{"compound": "C3H20N4Se10", "space_group": "Fmm2", "method": "HSE06+D3", "average electron effective mass [m0]": 0.96}
{"compound": "HfMn2As2", "space_group": "I4/mmm", "system": "+1% biaxial strain in the (110) plane", "method": "PET-OMat-S (machine-learned potential)", "E_strained − E_unstrained [meV per atom]": 1.959, "average in-plane normal stress (+ tensile, − compressive) [GPa]": 1.851}
{"compound": "MnCo", "space_group": "Cmmm", "method": "PBEsol+DMFT", "remark": "not the ground state", "max. long-lived d moment (PM state) [μ_B]": 1.383, "max. instantaneous d moment [μ_B]": 2.440, "m*/m_band": 2.326}
{"compound": "Ti3Pt4", "space_group": "I4/mmm", "method": "GGA-PBEsol", "remark": "without LO-TO splitting", "ω_max(Γ) [cm-1]": 272}
{"compound": "CoNiCu", "space_group": "P4/nmm", "method": "MACE-MPA-0 (machine-learned potential)", "bulk elastic modulus [GPa]": 188}
{"compound": "CdGaSbTe", "space_group": "R3m", "method": "HSE", "calculated E_gap [eV]": 0.60}
{"compound": "Pb2SnS3", "space_group": "Pmmn", "system": "-0.5% biaxial strain in the (001) plane", "method": "HSE", "calculated smallest direct gap [eV]": 1.167, "E_strained − E_unstrained [meV per atom]": 0.584, "average in-plane normal stress (+ tensile, − compressive) [GPa]": -0.671}
{"compound": "C7H6FN3O4S2", "space_group": "P1", "system": "+1.2% biaxial strain in the (001) plane", "method": "rVV10", "remark": "doubtful", "average electron effective mass [m0]": 6.22}